Q: What does revPBE+D3 give for indium monotelluride (InTe) [Fm-3m] (remark: the same as its TO mode, since it is a metal in this method)?
A: The LO phonon at Γ is 97.4 cm⁻¹.

Task: estimate the r²SCAN0 result for rutile tin dioxide [P42/mnm] (remark: the highest of several in any direction).
Answer: LO phonon at Γ 785 cm⁻¹

Task: estimate the r²SCANh result for tungsten oxytetrachloride (WOCl4) [I4] (remark: the highest of several in any direction).
Answer: LO phonon at Γ 951 cm⁻¹

Q: What does r²SCAN+D3 give for calcite-type iron borate (remark: D3 may have made this false; the highest of several in any direction; with HSE06's ε∞)?
A: The LO phonon at Γ is 1384 cm⁻¹.

Q: What does B3LYP give for β-potassium chromate (remark: the highest of several in any direction)?
A: The LO phonon at Γ is 995 cm⁻¹.

Task: estimate the DFT (PBEsol) result for zirconium trisulfide (ZrS3) [P21/m] (remark: the highest of several in any direction).
Answer: LO phonon at Γ 515 cm⁻¹

Task: estimate the hybrid DFT (HSE06) result for ZrSnS3 [Pnma] (remark: the highest of several in any direction).
Answer: LO phonon at Γ 342 cm⁻¹

Q: What does revPBE+D3 give for rock-salt lanthanum monosulfide [Fm-3m] (remark: the same as its TO mode, since it is a metal in this method)?
A: The LO phonon at Γ is 273 cm⁻¹.

Task: estimate the HSEsol result for zircon-type yttrium orthovanadate (remark: the highest of several in any direction).
Answer: LO phonon at Γ 1007 cm⁻¹

Task: estimate the hybrid DFT (HSE06) result for orthorhombic yttrium orthoferrite (remark: the highest of several in any direction).
Answer: LO phonon at Γ 668 cm⁻¹

Task: estimate the r²SCANh result for cubic SrTiO3 [Pm-3m] (remark: the highest of several).
Answer: LO phonon at Γ 787 cm⁻¹

Task: estimate the RPBE result for rock-salt europium selenide (remark: the same as its TO mode, since it is a metal in this method).
Answer: LO phonon at Γ 119 cm⁻¹
Measurements on it find a zone-centre LO phonon of 182 cm⁻¹ (face centered cubic).

Task: estimate the r²SCAN+U result for manganese(II,III) oxide (Mn3O4) [I41/amd] (remark: the highest of several in any direction; with HSE06's ε∞).
Answer: LO phonon at Γ 705 cm⁻¹

Q: What does HSEsol give for PbFCl-type bismuth oxybromide (remark: the highest of several in any direction)?
A: The LO phonon at Γ is 547 cm⁻¹.

Task: estimate the HSE06+D3 result for inverse spinel nickel ferrite [Imma] (remark: D3 may have made this false; the highest of several in any direction).
Answer: LO phonon at Γ 728 cm⁻¹

Task: estimate the r²SCAN+rVV10 result for potassium lead chloride (KPb2Cl5) [P21/c] (remark: it relaxed far from the starting structure; the highest of several in any direction).
Answer: LO phonon at Γ 231 cm⁻¹

Q: What does LAK give for rock-salt niobium carbide [Fm-3m] (remark: the same as its TO mode, since it is a metal in this method)?
A: The LO phonon at Γ is 502 cm⁻¹.

Task: estimate the PBE+D3 result for stibnite antimony trisulfide (remark: the highest of several in any direction).
Answer: LO phonon at Γ 325 cm⁻¹

Q: What does r²SCAN+D3 give for cesium silver bismuth bromide (Cs2AgBiBr6) [Fm-3m] (remark: the highest of several)?
A: The LO phonon at Γ is 180 cm⁻¹.

Task: estimate the revPBE+D3 result for spinel cadmium chromite (remark: the highest of several).
Answer: LO phonon at Γ 634 cm⁻¹

Task: estimate the r²SCANh result for wittichenite (BiCu3S3) (remark: the highest of several in any direction).
Answer: LO phonon at Γ 345 cm⁻¹

Task: estimate the r²SCAN+D3 result for m-gallium telluride (remark: the highest of several in any direction).
Answer: LO phonon at Γ 278 cm⁻¹

Q: What does PBEsol+U, on the crystal relaxed again in that give for zincochromite (zinc chromite) (remark: the highest of several)?
A: The LO phonon at Γ is 689 cm⁻¹.

Task: estimate the HSE06+D3 result for YAG garnet (remark: the highest of several).
Answer: LO phonon at Γ 882 cm⁻¹